crystal  case  theory  remark  q (E_VBM ≤ E_F ≤ E_CBM, Si0.5Ge0.5) [e]
O_i near the SiO2/Si-strained Si0.5Ge0.5(001) interface  0.9 Å from interface 2 on the Si0.5Ge0.5 side, q = 0: bonded to 1 Ge and 1 Si, q = -2: bonded to 2 Si  TASK  one site in one model; shallow levels aren't counted  0.00